When Ga4InPAs4 in R3m, #160 is calculated with HSE06, the formation enthalpy is -0.42 eV per atom. We ran SevenNet-l3i5 (machine-learned potential) on Ni2LaSrSb2 in P-3m1, #164 and found that its formation enthalpy is -0.79 eV per atom. When MoHf3CN3 in Amm2, #38 is calculated with LDA (remark: doubtful: it includes the strain energy of another functional's geometry), the formation enthalpy is -1.56 eV per atom. When Sn2Ba in Fd-3m, #227 is calculated with SevenNet-0 (machine-learned potential), the formation enthalpy is -0.62 eV per atom. We ran HSE06 on BaRu2BGe2 in P4/mmm (remark: doubtful: it includes the strain energy of another functional's geometry) and found that its formation enthalpy is -0.51 eV per atom. When In2ZnMgSr in I-4m2, #119 is calculated with MACE-MPA-0 (machine-learned potential), the formation enthalpy is -0.26 eV per atom. When Mo4W3Ta2 in P-3m1, #164 is calculated with r²SCAN, the formation enthalpy is -0.13 eV per atom. When InZrSe in P4/nmm, #129 is calculated with r²SCAN, the formation enthalpy is -0.91 eV per atom. When ZrSnBr6 in R-3, #148 is calculated with r²SCAN, the formation enthalpy is -1.43 eV per atom. When ordered Hg0.75Zn0.25Se in R3m, #160 is calculated with SevenNet-0 (machine-learned potential), the formation enthalpy is -0.32 eV per atom. When PtNiW2 in Pmmm, #47 is calculated with MACE-MPA-0 (machine-learned potential), the formation enthalpy is -0.07 eV per atom. When LiICl2 in P63/mmc, #194 is calculated with GAM, the formation enthalpy is -0.95 eV per atom. We ran r²SCAN on YHOSe in P21/m and found that its formation enthalpy is -2.20 eV per atom. When GaRbF3 in P-1, #2 is calculated with SCAN (remark: doubtful: it includes the strain energy of another functional's geometry), the formation enthalpy is -2.78 eV per atom. We ran HSE06 on MoHfB4 in Immm, #71 and found that its formation enthalpy is -0.70 eV per atom. When LaAlIn2O6 in R-3 is calculated with LDA, the formation enthalpy is -2.62 eV per atom.